Simulation summary

Formula & Symmetry & System & Theory & Density of states within about 0.2 eV of the Fermi level [states/eV per atom] \\
\hline
Ta$_{3}$VCo$_{2}$ & Fmm2 & +1.5% uniaxial strain along [001] & HSE06 hybrid DFT & 0.567 \\